First-principles data

compound	symmetry	case	observed	functional	result
rubidium cobalt fluoride	P4/mmm, No. 123	Fe incorporated on the Co sublattice, 1 of 6 replaced	-	PBEsol	N(E) within ~0.4 eV of EF 0.691 states/eV per atom; near-EF spin polarization 0.16 %; total spin moment ms of the cell 1.385 μB; maximum local spin moment 3.712 μB
SrPdAuSi2	I-4m2	Ge substituting for Si, 1 in 10	-	vdW-DF2	N(E) within ~0.4 eV of EF 0.468 states/eV per atom
hexagonal Mn3Ge	P6_3/mmc, No. 194	-	ordered moment = 2 μB (hexagonal, for Mn, neutron diffraction)	LDA	N(E) within ~0.4 eV of EF 1.551 states/eV per atom; near-EF spin polarization 1.38 %; maximum local spin moment 1.851 μB
HfPd6Al	P4/mmm, No. 123	Zr incorporated on the Hf sublattice, 1 of 4 replaced	-	r²SCAN+D3(BJ)-ATM	N(E) within ~0.4 eV of EF 0.402 states/eV per atom
Ti2CoCu2	I4/mmm, No. 139	-	-	WC	N(E) within ~0.4 eV of EF 1.011 states/eV per atom
SrRh2B2N	I4/mmm, No. 139	-	-	TM	N(E) within ~0.4 eV of EF 0.295 states/eV per atom
Sr3SbO6	R-3, No. 148	-	-	HSE06	N(E) within ~0.4 eV of EF 0.588 states/eV per atom
K2Mo3As3	P-6m2	P substituting for As (site 1 of 2), 1 in 12	-	LDA	N(E) within ~0.4 eV of EF 0.524 states/eV per atom